DFT results

Formula	Functional	Remark	Result
Fm-3m Pt(111) on I41/a NbO2(101)	r2SCAN+rVV10 with HSE06 band edges	this method failed a lab check: a barrier's change between two metals on one substrate	electron barrier 0.352 eV; hole barrier 1.17 eV
Yb3Ge5/AlAs(001) contact	r2SCAN with HSE06 band edges	this method failed a lab check: a barrier's change between two contacts on one III–V crystal; this method failed a lab check: a barrier's change between two nitrides or other such compounds on Si or Ge	electron barrier 0.556 eV; hole barrier 1.44 eV
IrTe2 contact to single-layer MoSSe (S side down)	r2SCAN+rVV10 with HSE06 band edges	this method failed a lab check: a barrier's change between two contacts, against spectra	electron barrier 0.568 eV; hole barrier 1.38 eV
Immm V3B4(110) on F-43m BeTe(110)	r2SCAN+rVV10 with HSE06 band edges	this method failed a lab check: a barrier's change between two metals on one substrate	electron barrier 1.41 eV; hole barrier 0.976 eV
interface between a-Al0.5Ga0.5O1.09N0.27 and GaN	r2SCAN with hybrid band edges	a learned potential made the glass; this method failed a lab check: barrier for electrons	electron barrier 1.21 eV
orthorhombic CaAg(001)/cubic Mg2Ge(110) stack, coincidence cell 3	r2SCAN+rVV10 with HSE06 band edges	this method failed a lab check: a barrier's change between two metals on one substrate	electron barrier 0.101 eV; hole barrier 0.321 eV
monolayer MoSSe (Se side down) on Cd(10-10)	r2SCAN+rVV10 with HSE06 band edges	this method failed a lab check: a barrier's change between two contacts, against spectra	electron barrier 0.674 eV; hole barrier 1.27 eV
hexagonal La(0001)/cubic CsPbF3(110) stack	r2SCAN+rVV10 with HSE06 band edges	this method failed a lab check: a barrier's change between two metals on one substrate	electron barrier 1.07 eV; hole barrier 1.69 eV
fcc Rh(110)/cubic GaSb(110) stack, coincidence cell 2	r2SCAN+rVV10 with HSE06 band edges	this method failed a lab check: a barrier's change between two metals on one substrate	electron barrier 0.510 eV; hole barrier 0.105 eV
rhombohedral Bi4Se3(0001)/tetragonal CdSnAs2(110) stack	r2SCAN+rVV10 with HSE06 band edges	this method failed a lab check: a barrier's change between two metals on one substrate	electron barrier -0.203 eV; hole barrier 0.394 eV
fcc Rh(111)/tetragonal BAsO4(100) stack, coincidence cell 2	r2SCAN+rVV10 with HSE06 band edges	this method failed a lab check: a barrier's change between two metals on one substrate	electron barrier 0.682 eV; hole barrier 6.06 eV
hexagonal C(0001)/cubic CsH(100) stack	r2SCAN+rVV10 with HSE06 band edges	this method failed a lab check: a barrier's change between two metals on one substrate	electron barrier 2.77 eV; hole barrier 0.455 eV
bcc Na(110)/SiC(110) [F-43m] stack	r2SCAN+rVV10 with HSE06 band edges	this method failed a lab check: a barrier's change between two metals on one substrate	electron barrier 0.296 eV; hole barrier 1.93 eV
tetragonal MnAl(201)/orthorhombic Si2N2O(100) stack	r2SCAN+rVV10 with HSE06 band edges	this method failed a lab check: a barrier's change between two metals on one substrate	electron barrier 3.35 eV; hole barrier 3.30 eV
cubic CoAl(100)/half-Heusler YNiSb(100) stack	r2SCAN+rVV10 with HSE06 band edges	this method failed a lab check: a barrier's change between two metals on one substrate	electron barrier 0.308 eV; hole barrier 0.0929 eV
ZrSi2/GaAs(001) contact	r2SCAN with HSE06 band edges	this method failed a lab check: a barrier's change between two contacts on one III–V crystal; this method failed a lab check: a barrier's change between two nitrides or other such compounds on Si or Ge	electron barrier 0.614 eV; hole barrier 0.612 eV
LiF(001) (rock salt type)/Ag(001) interface	r2SCAN+rVV10 with HSE06 band edges	-	electron barrier 5.93 eV
Mo3Si/InGaAs2(001) contact	r2SCAN with HSE06 band edges	this method failed a lab check: a barrier's change between two contacts on one III–V crystal; this method failed a lab check: a barrier's change between two nitrides or other such compounds on Si or Ge	electron barrier -0.0460 eV; hole barrier 0.565 eV
hexagonal Mg(0001)/rhombohedral RbDyS2(0001) stack, coincidence cell 2	r2SCAN+rVV10 with HSE06 band edges	this method failed a lab check: a barrier's change between two metals on one substrate; 4f levels left out	electron barrier 2.85 eV; hole barrier 0.289 eV
Sc/GaP(001) contact	r2SCAN with HSE06 band edges	this method failed a lab check: a barrier's change between two contacts on one III–V crystal; this method failed a lab check: a barrier's change between two nitrides or other such compounds on Si or Ge	electron barrier 0.745 eV; hole barrier 1.49 eV
Fm-3m Al(110) on I-42d CuGaTe2(110)	r2SCAN+rVV10 with HSE06 band edges	this method failed a lab check: a barrier's change between two metals on one substrate	electron barrier 0.842 eV; hole barrier 0.358 eV
hexagonal TaB2(10-12)/cubic KHgF3(110) stack	r2SCAN+rVV10 with HSE06 band edges	this method failed a lab check: a barrier's change between two metals on one substrate	electron barrier -0.245 eV; hole barrier 2.41 eV
tetragonal MoSi2(110)/scheelite-type SrZnF4(001) stack, coincidence cell 2	r2SCAN+rVV10 with HSE06 band edges	this method failed a lab check: a barrier's change between two metals on one substrate	electron barrier 1.37 eV; hole barrier 6.28 eV
TaN(110) contact to single-layer MoSSe (Se side down)	r2SCAN+rVV10 with HSE06 band edges	this method failed a lab check: a barrier's change between two contacts, against spectra	electron barrier 0.572 eV; hole barrier 1.38 eV